Simulation summary

vdW-DF2 run on BuSH adsorbed on bare Mo(110), molecular adsorption, coverage 0.89 nm⁻² (remark: at best metastable, as a reacted form is lower in r2SCAN+rVV10) finished: shortest S_ads–Mo_surf bond distance = 2.54 Å
r2SCAN+rVV10 run on BuSH adsorbed on bare β-Mo2N(001), coverage 0.69 per nm², intact (remark: the surface is metastable, as it has a lower form; at best metastable, as a reacted form is lower in r2SCAN+rVV10) finished: shortest S_ads–Mo_surf bond distance = 2.51 Å, maximum change in S–C bond length upon adsorption = 0.024 Å, maximum change in C–H bond length upon adsorption = 0.013 Å